Q: What does r2SCAN give for MgCo2AsP (space group Fmm2) (I4mm order)?
A: The mean atomic volume is 13.6 Å3/atom.